a collision-limit estimate on PBE0-D3(BJ) gives the gas-phase reaction PI → P + I (remark: not checked against measurements) an upper limit of log10 k∞ (k∞ in s⁻¹) at 200 °C of -10.4, an upper limit of log10 k∞ (k∞ in s⁻¹) at 300 °C of -6.1 and an upper limit of log10 k∞ (k∞ in s⁻¹) at 400 °C of -3.0.
a collision-limit estimate on ωB97M-V//PBE0-D3(BJ) gives the gas-phase reaction AlMe2(OMe) → AlMe2 + OMe (remark: not checked against measurements) an upper limit of log10 k∞ (k∞ in s⁻¹) at 200 °C of -35.9, an upper limit of log10 k∞ (k∞ in s⁻¹) at 300 °C of -26.5 and an upper limit of log10 k∞ (k∞ in s⁻¹) at 400 °C of -19.8.
a collision-limit estimate on CCSD(T)//PBE0-D3(BJ) predicts that the gas-phase reaction Zr(NMe2)3(OEt) → Zr(NMe2)2(OEt) + NMe2 (remark: not checked against measurements) has an upper limit of log10 k∞ (k∞ in s⁻¹) at 200 °C of -21.3, an upper limit of log10 k∞ (k∞ in s⁻¹) at 300 °C of -14.3 and an upper limit of log10 k∞ (k∞ in s⁻¹) at 400 °C of -9.3.
a collision-limit estimate on ωB97M-V//PBE0-D3(BJ) predicts that the gas-phase reaction Fe(CO)4(thf) → Fe(CO)4 + THF (thf: tetrahydrofuran) (remark: not checked against measurements; unsure, as CCSD(T) disagrees; a ground state's spin is unsure) has an upper limit of log10 k∞ (k∞ in s⁻¹) at 200 °C of 12.5.
a collision-limit estimate on PBE0-D3(BJ) predicts that the gas-phase reaction AlMe2(NH2) → AlMe2 + NH2 (remark: not checked against measurements) has an upper limit of log10 k∞ (k∞ in s⁻¹) at 200 °C of -29.9, an upper limit of log10 k∞ (k∞ in s⁻¹) at 300 °C of -21.5 and an upper limit of log10 k∞ (k∞ in s⁻¹) at 400 °C of -15.6.
a collision-limit estimate on CCSD(T)//PBE0-D3(BJ) predicts that the gas-phase reaction SnMe3(NMe2) → SnMe2(NMe2) + Me (remark: not checked against measurements) has an upper limit of log10 k∞ (k∞ in s⁻¹) at 200 °C of -12.5, an upper limit of log10 k∞ (k∞ in s⁻¹) at 300 °C of -7.1 and an upper limit of log10 k∞ (k∞ in s⁻¹) at 400 °C of -3.3.
a collision-limit estimate on CCSD(T)//PBE0-D3(BJ) predicts that the gas-phase reaction Si(NMe2)3(Me-amd) → Si(NMe2)2(Me-amd) + NMe2 (Me-amd: N,N'-dimethylacetamidinato) (remark: not checked against measurements) has an upper limit of log10 k∞ (k∞ in s⁻¹) at 200 °C of -19.4, an upper limit of log10 k∞ (k∞ in s⁻¹) at 300 °C of -12.5 and an upper limit of log10 k∞ (k∞ in s⁻¹) at 400 °C of -7.6.
a collision-limit estimate on r²SCAN-D4//PBE0-D3(BJ) predicts that the gas-phase reaction [Cd(NH2)2]2 → 2 Cd(NH2)2 (remark: not checked against measurements) has an upper limit of log10 k∞ (k∞ in s⁻¹) at 200 °C of 5.6, an upper limit of log10 k∞ (k∞ in s⁻¹) at 300 °C of 7.9 and an upper limit of log10 k∞ (k∞ in s⁻¹) at 400 °C of 9.5.
a collision-limit estimate on CCSD(T)//PBE0-D3(BJ) gives the gas-phase reaction WI2 → WI + I (remark: not checked against measurements) an upper limit of log10 k∞ (k∞ in s⁻¹) at 200 °C of -18.3, an upper limit of log10 k∞ (k∞ in s⁻¹) at 300 °C of -12.4 and an upper limit of log10 k∞ (k∞ in s⁻¹) at 400 °C of -8.3.
a collision-limit estimate on ωB97M-V//PBE0-D3(BJ) predicts that the gas-phase reaction InF2(OH) → InF2 + OH (remark: not checked against measurements) has an upper limit of log10 k∞ (k∞ in s⁻¹) at 200 °C of -19.4, an upper limit of log10 k∞ (k∞ in s⁻¹) at 300 °C of -13.0 and an upper limit of log10 k∞ (k∞ in s⁻¹) at 400 °C of -8.5.
a collision-limit estimate on ωB97M(2)//PBE0-D3(BJ) predicts that the gas-phase reaction IrF6 → IrF5 + F (remark: not checked against measurements) has an upper limit of log10 k∞ (k∞ in s⁻¹) at 200 °C of -13.7, an upper limit of log10 k∞ (k∞ in s⁻¹) at 300 °C of -8.1 and an upper limit of log10 k∞ (k∞ in s⁻¹) at 400 °C of -4.1.
a collision-limit estimate on CCSD(T)//PBE0-D3(BJ) gives the gas-phase reaction SbH2Ph → SbH2 + Ph (remark: not checked against measurements) an upper limit of log10 k∞ (k∞ in s⁻¹) at 200 °C of -13.1, an upper limit of log10 k∞ (k∞ in s⁻¹) at 300 °C of -7.7 and an upper limit of log10 k∞ (k∞ in s⁻¹) at 400 °C of -4.0.
a collision-limit estimate on ωB97M(2)//PBE0-D3(BJ) predicts that the gas-phase reaction GeMe3(SMe) → GeMe3 + SMe (remark: not checked against measurements) has an upper limit of log10 k∞ (k∞ in s⁻¹) at 200 °C of -18.3, an upper limit of log10 k∞ (k∞ in s⁻¹) at 300 °C of -11.9 and an upper limit of log10 k∞ (k∞ in s⁻¹) at 400 °C of -7.4.
a collision-limit estimate on ωB97M-V//PBE0-D3(BJ) gives the gas-phase reaction Si(iPr)F3 → SiF3 + iPr (remark: not checked against measurements) an upper limit of log10 k∞ (k∞ in s⁻¹) at 200 °C of -24.2, an upper limit of log10 k∞ (k∞ in s⁻¹) at 300 °C of -16.5 and an upper limit of log10 k∞ (k∞ in s⁻¹) at 400 °C of -11.1.
a collision-limit estimate on ωB97M-V//PBE0-D3(BJ) gives the gas-phase reaction V(CF3)4 → V(CF3)3 + CF3 (remark: not checked against measurements; the functionals disagree widely; a species has a lower, rearranged form) an upper limit of log10 k∞ (k∞ in s⁻¹) at 200 °C of -3.1, an upper limit of log10 k∞ (k∞ in s⁻¹) at 300 °C of 1.0 and an upper limit of log10 k∞ (k∞ in s⁻¹) at 400 °C of 3.9.
a collision-limit estimate on ωB97M-V//PBE0-D3(BJ) gives the gas-phase reaction Zr(MeCp)I3 → Zr(MeCp)I2 + I (remark: not checked against measurements) an upper limit of log10 k∞ (k∞ in s⁻¹) at 200 °C of -15.2, an upper limit of log10 k∞ (k∞ in s⁻¹) at 300 °C of -9.5 and an upper limit of log10 k∞ (k∞ in s⁻¹) at 400 °C of -5.5.